BN [P-6m2], sheet, 4 layers by r2SCAN+rVV10 (remark: doubtful) => CBM depth below vacuum 1.19 eV [expt.: BN (cubic, F-43m): electron affinity = -0.3 eV]
SnO [Pmn2_1], nanosheet, 1 layer by LDA => CBM depth below vacuum 3.27 eV [expt.: SnO (P4/nmm): electron affinity = 3.8 eV (printed film about 4 nm thick, UPS)]
cubic AlP, (110) surface, 7.7 Å film by HSE06 => CBM depth below vacuum 4.20 eV
SnHfS4 [Pc], (010) surface, 6.3 Å film by PBE0@PBE => CBM depth below vacuum 4.83 eV
CdPSe3 [R-3], nanosheet, 1 layer by rev-vdW-DF2 => CBM depth below vacuum 4.50 eV
3R-MoS2, nanosheet, 1 layer by PBE0@PBE => CBM depth below vacuum 3.46 eV [expt.: MoS2 (P63/mmc): electron affinity = 4 eV]
ilmenite NaSbO3 [R-3], (11-20) surface, 8.0 Å film by optB88-vdW => CBM depth below vacuum 5.22 eV
Ge3SSeTe [P3m1], (11-20) surface, 6.0 Å film by HSE06 => CBM depth below vacuum 4.02 eV